{"formula": "GaAs (gallium arsenide)", "case": "P interstitial migration, zinc-blende, singly negative", "xc": "r2SCAN", "migration energy for three-dimensional diffusion [eV]": 0.88}
{"formula": "V0.25Sn0.75O2", "sg": "P42/mnm, No. 136", "case": "random solid solution", "xc": "r2SCAN+U", "volume [Å^3/atom]": 11.5}